Calculated properties

The reaction O-[C4H12NSi]* + RuCp2 → O-Ru(C5H5)* + [C4H12NSi]C5H5 (RuCp2 = bis(cyclopentadienyl)ruthenium) at a full inhibitor layer of bis(dimethylamino)dimethylsilane (bound by SiMe2(NMe2)2 + H* → SiC4H12N* + C2H7N; 2.1 per nm²) on a-SiO₂ (4.1 OH/nm²) (1.45 nm² supercell, gas pressure 10 Pa) was studied in transition-state theory on optB88-vdW//r2SCAN+rVV10 (remark: not checked against measurements; a higher saddle may lie on the way; from a constrained structure, not a true saddle; one patch of a glass that a learned potential made; the slab has a lower form; with estimated vibrations), where its log10 of the net rate per site in s⁻¹, ignoring competing reactions (150 °C) equals -39.0, its log10 of the net rate per site in s⁻¹, ignoring competing reactions (250 °C) equals -31.7 and its log10 of the net rate per site in s⁻¹, ignoring competing reactions (350 °C) equals -26.7.
An In atom (with a share of the trapped electrons; neighbours O at 2.21, 2.25, 2.30, 2.39 and 2.42 Å; nearest metal In at 2.87 Å; 2.76 Å from the defect) at interstitial H (charge -1; as a hydroxyl; nearest metals Ga at 2.3 Å, Zn at 2.6 Å, In at 2.8 Å, In at 2.8 Å and Zn at 2.9 Å) in amorphous InGaZnO4 of low density (5.53 g/cm³) was studied in HSE06 ΔSCF on r2SCAN geometries (remark: not checked against measurements; a learned potential made the glass; it may ionize in a larger cell; metals trap two of the electrons, and in HSE06 such forms are almost never as stable as charge +1; includes a lasting rearrangement of the glass; without the cell's charged background, about 0.2 eV higher per unit of positive charge), where its core-level In 3d binding-energy shift (relative to its element's mean in the defect-free film) equals -0.78 eV.
the reaction BN* → B* + N* on Mo(110) was studied in optB88-vdW//rev-vdW-DF2 (remark: the same calculation in rev-vdW-DF2 missed its lab check), where its activation barrier from the adsorbed reactant equals 1.40 eV.
A surface Si atom (bonded to 3 Si, and to Al of the adsorbate; 0.1 Å below the adsorbate-free surface's top heavy atom; one of 2 alike) beside reacted AlEt3 (split into C4H10Al (on Si) and C2H5 (on Si)) on bare (100)-oriented silicon surface with asymmetric dimers in a primitive (2×2) pattern (surface coverage 0.85 nm⁻²) was studied in HSE06 ΔSCF on r2SCAN+rVV10 geometries (remark: its lab check passed, but had no case like this; other products may be lower), where its core-level Si 2p3/2 binding energy (from the vacuum level of the adsorbate-free surface, calibrated to one measured line) equals 103.70 eV and its core-level Si 2p3/2 binding-energy shift (relative to the substrate's own line) equals -0.59 eV.
Within optB88-vdW//r2SCAN+rVV10, a full inhibitor layer of methoxytrimethylsilane (bound by SiMe3(OMe) + H* → SiC3H9* + CH4O) on a-HfO₂ (6.7 OH/nm²) (1.19 nm² supercell, coverage of 2.5 molecules/nm²) (remark: r2SCAN+rVV10 missed its lab check on layers' densities and losses; one patch of a glass that a learned potential made) is found to have a mean reaction energy per molecule of -0.44 eV and a reaction energy of putting back the most weakly held molecule of -0.32 eV.
Within LAK on r2SCAN geometries, SnO₂ (space group P42/mnm) with 2.08% of the Sn atoms replaced by Ce (5.7×10²⁰ cm⁻³) (periodically repeated neutral dopants, lattice constants fixed at the undoped r2SCAN values, no SOC) (remark: the same calculation in HSE06 missed its lab check) is found to have a theoretical change in the band gap on doping (between the host-like band edges) of 0.125 eV.
The removal of one surface atom as SiH4(g) on 4H-SiC(0001), with one H on each top Si atom, after adsorbing 8.1 H per nm² (0.98 nm² cell) was studied in RPBE//r2SCAN+rVV10 (remark: not checked against measurements; a rebuilt layer, which a real surface needn't reach; an upper bound; on the hexagonally stacked one of this polytype's two terraces), where its removal energy (at the easiest site found, with any ligands taken from the surface) equals 2.16 eV.
Within RPBE//rev-vdW-DF2, the dissociation step *CCCCO → *CCC + *CO on the (10-11) facet of Ru (remark: not checked against measurements) is found to have a reaction energy (each species adsorbed separately) of -0.73 eV.